Computed values

| formula | symmetry | case | functional | remark | result | measured |
|---|---|---|---|---|---|---|
| Au (gold) | Im3̄m, no. 229 | (1 1 0) slab, 11.7 Å thin film | AM05 | doubtful: it includes the strain energy of another functional's geometry | surface energy 1.03 J/m² | Au (Fm-3m): mean surface energy = 1.4 J/m² (solid-vapor) |
| cubic perovskite strontium titanate | - | - | PBEsol+U | - | calculated widest gap near the Fermi level 2.063 eV; calculated gap between filled and empty levels 2.063 eV | band gap = 3.26 eV (perovskite) |
| MoTi | Cmmm, no. 65 | neutral Ti vacancy (V_Ti), 32-atom supercell, Ti-rich conditions | r2SCAN | - | defect formation energy 2.78 eV | - |
| TiHfN₂(0 1 0) surface | Pmmn, no. 59 | 8.7 Å thin film | r2SCAN | - | work function 2.20 eV | - |
| PbSe (lead selenide) | Cmcm, no. 63 | nanosheet, 4-layer-thick film | LDA | - | cleavage energy 0.40 J/m² | - |
| SiGeC₂ | P4/mmm, no. 123 | - | PBE | - | bulk modulus 193 GPa | - |
| rock-salt MgSe | Fm-3m | (110) surface, 5.8 Å film | PBE | - | mean distance to the nearest neighbour 2.689 Å; distance between the film's outermost nuclei 3.938 Å; shortest distance between two atoms 2.621 Å | - |
| Zn6S5Te | P3m1 | Cu substituting for Zn (site 2 of 6), 1 in 18 | LDA | - | calculated widest gap near the Fermi level 0.476 eV; calculated gap between filled and empty levels 0.000 eV | - |
| Ir₂RuSi₆ | I4/mmm, no. 139 | - | PBEsol | - | volume 15.2 Å³ per atom | - |
| wurtzite gallium nitride(101̄0) surface | - | 11.2 Å thin film | HSE06@PBE | - | ionization potential 6.52 eV | GaN (P63mc): ionisation energy = 7.5 eV (p-type; sum of electron affinity and band gap) |
| Al5Sb4Bi | I-4m2 | Se substituting for Bi, 1 in 5 | PET-OMat-S (machine-learned potential) | - | substitution energy -1.07 eV | - |
| beta-hafnium nitride bromide | R3̄m, no. 166 | nanosheet, 3-layer-thick film | PBE+D3(BJ) | - | electron affinity 4.20 eV | - |